{"compound": "ordered AlSe0.5S0.5", "space_group": "P3m1", "system": "two-dimensional (2D) nanosheet, 2-layer", "method": "PBE+D3(BJ)", "ionization energy [eV]": 5.8}
{"compound": "Ga2AlP2As", "space_group": "P3m1", "system": "(11-20) surface, 3.9 Å film", "method": "DFT-PBEsol", "electron affinity [eV]": 3.8}
{"compound": "HfO2", "space_group": "P42/nmc", "system": "(100) surface, 5.4 Å film", "method": "DFT-PBE", "ionization energy [eV]": 4.9}
{"compound": "ordered GaAs0.75Sb0.25", "space_group": "Amm2", "system": "neutral H at an interstitial site (H_i), pure-element reservoirs, 32-atom supercell", "method": "PET-OMat-S+D3(BJ) (machine-learned potential)", "defect formation energy [eV]": 1.1}
{"compound": "wurtzite aluminum nitride", "space_group": "P6_3mc", "system": "ε_biaxial = +1%, strain plane (0001)", "method": "HSE06@PBE", "calculated widest gap near the Fermi level [eV]": 5.368, "calculated gap between filled and empty levels [eV]": 5.368, "lab value": "unstrained AlN (wurtzite, P63mc): band gap 6.2 eV (298 K)"}
{"compound": "Zr (zirconium)", "system": "thin film exposing the (0001) face, roughly 13 Å in thickness, outermost Zr sites occupied by Sc", "method": "BLYP", "density of states within about 0.2 eV of the Fermi level [states/eV per atom]": 1.263}
{"compound": "Li3In", "space_group": "Fm-3m", "method": "DFT-PBE", "energy of formation [eV/atom]": -0.3}
{"compound": "In6PAs3Sb2", "space_group": "P3m1", "system": "Cd substituting for In (site 1 of 6), 1 in 18", "method": "DFT (r2SCAN)", "remark": "doubtful: it includes the strain energy of another functional's geometry", "substitution energy [eV]": 0.7}
{"compound": "cubic BiAlO3", "method": "MACE-MPA-0 (machine-learned potential)", "volume [Å³/atom]": 11}
{"compound": "WSnTe4", "space_group": "Imma", "system": "(110) surface, 5.6 Å film", "method": "DFT-PBEsol", "work function [eV]": 4.8}
{"compound": "InGaAsSb", "space_group": "P3m1", "system": "(11-20) surface, 4.3 Å thick film", "method": "DFT (LDA)", "mean distance to the nearest neighbour [Å]": 2.484, "distance between the film's outermost nuclei [Å]": 3.120, "shortest distance between two atoms [Å]": 2.382}
{"compound": "Hf2ZrTiO8", "space_group": "Pmmm", "method": "MACE-MPA-0+D3(BJ) (machine-learned potential)", "energy of formation [eV/atom]": -3.5}
{"compound": "scheelite-type lutetium orthovanadate", "space_group": "I4_1/a", "method": "DFT-PBE", "calculated band gap [eV]": 2.5, "lab value": "LuVO4 (I41/amd): band gap 3.8 eV (single crystal)"}
{"compound": "NbSiC2", "space_group": "P3m1", "method": "DFT-PBE", "remark": "without LO-TO splitting", "top optical phonon [cm-1]": 700}
{"compound": "Ca2Mg3Si", "space_group": "R-3m", "system": "Si-site Sb (Sb_Si), 1/4 substitution", "method": "DFT-PBE", "substitution energy [eV]": -1.1}
{"compound": "SrHBr (strontium hydride bromide)", "space_group": "P4/nmm", "system": "(100) surface, 12.5 Å thick film", "method": "HSE06@PBE", "calculated smallest direct gap [eV]": 4.725}
{"compound": "ordered ZnTe0.75Se0.25", "space_group": "Amm2", "method": "DFT-PBEsol", "density [g/cm³]": 5.659, "mean distance to the nearest neighbour [Å]": 2.539, "lattice constant a [Å]": 4.221, "lattice constant b [Å]": 8.438, "lattice constant c [Å]": 11.92, "mean distance from Te to its 4 nearest neighbours [Å]": 2.613}
{"compound": "CaMg2Sb2", "space_group": "P-3m1", "system": "(0001) surface, 7.5 Å thick film", "method": "DFT (r2SCAN)", "remark": "doubtful: it includes the strain energy of another functional's geometry", "surface energy [J/m2]": 0.6}
{"compound": "Mg2ZnO3", "space_group": "Immm", "system": "(010) surface, 4.3 Å thick film", "method": "DFT-PBE", "calculated smallest direct gap [eV]": 2.251}
{"compound": "ordered Cd0.5Zn0.5F2", "space_group": "Cmmm", "system": "(100) surface, 13.9 Å thick film", "method": "DFT (r2SCAN)", "electron affinity [eV]": 5.6}
{"compound": "TaSn3Se8", "system": "Sn-site Nb (Nb_Sn) (site 1 of 2) in a sheet, 1/6 substitution", "method": "DFT (r2SCAN)", "lattice constant a [Å]": 6.740, "lattice constant b [Å]": 7.445, "height between the outermost atoms [Å]": 3.126, "mean distance from the doped site to its 6 nearest neighbours [Å]": 2.628, "change in area per atom [%]": -1.352}
{"compound": "ordered InTe0.5S0.5", "space_group": "Pmn2_1", "method": "PBE0@PBE", "calculated smallest direct gap [eV]": 2.130}
{"compound": "TiNbSiGe", "space_group": "Pmmn", "method": "DFT-PBE", "volume [Å³/atom]": 16}
{"compound": "hcp lithium metal", "system": "(0001) surface, 15.0 Å thick film", "method": "DFT-PBEsol", "work function [eV]": 3.3, "lab value": "Li (phase not stated): work function 2.9 eV (polycrystal, not well substantiated, field emission)"}